crystal; case; method; r(Si-Si), bond formed, in the product geometry [Å]; interatomic distance of the newly created C-Si bond in the reaction product [Å]
otherwise H-covered Si(110); reaction SiH3CH3(g) → SiH3* + CH3* (dissociative adsorption) at two top atoms that face each other across a trough (bare Si and bare Si), 1.25 nm² cell; r2SCAN+rVV10; 2.35; 1.89